We ran PBEsol on HSE06 geometries on a Sc-for-Si substitution in low quartz (silica) (charge 0, spin 1/2, about C1 symmetry) (remark: HSE06, which gave the structure, may spread the hole too far) and found that its net spin on all the O atoms is 1.03 electrons, its net spin on all the Sc atoms is -0.02 electrons and its net spin on all the Si atoms is -0.01 electrons.
We ran r2SCAN on HSE06 geometries on a Pt-for-Zn substitution in zinc oxide (ZnO) (charge +1, spin 1/2, about Cs symmetry) and found that its net spin on all the O atoms is 0.39 electrons, its net spin on all the Pt atoms is 0.56 electrons and its net spin on all the Zn atoms is 0.05 electrons.
We ran r2SCAN on HSE06 geometries on a vacant Zr site in monoclinic zirconia [P2₁/c, No. 14] (charge -3, spin 1/2, about C1 symmetry) (remark: this charge is never the stable one) and found that its net spin on all the O atoms is 1.02 electrons and its net spin on all the Zr atoms is -0.03 electrons.
We ran DD-PBE0 on HSE06 geometries on a vacancy of Ti in anatase TiO2 [I41/amd] (charge -1, spin 1/2, about Cs symmetry) (remark: this charge is never the stable one; the state is in doubt) and found that its net spin on all the O atoms is 1.02 electrons and its net spin on all the Ti atoms is -0.02 electrons.
We ran HSE06 on a vacant O site next to a vacant O site in cubic yttrium oxide [Ia3̄, No. 206] (charge -1, spin 1/2, about C2 symmetry) and found that its net spin on all the O atoms is 0.29 electrons and its net spin on all the Y atoms is 0.71 electrons.